Simulation summary

crystal; symmetry; method; theoretical energy gap [eV]
AlFe2Si; P4/mmm, tetragonal; GW (G₀W₀@PBEsol); 0.00
RbK3S2; P-4m2; DD-RSH-CAM; 4.36
CuLiAuPSe4; I-4, tetragonal; HSEsol; 1.46
CsKNb2O6; R3m; r2SCAN; 3.23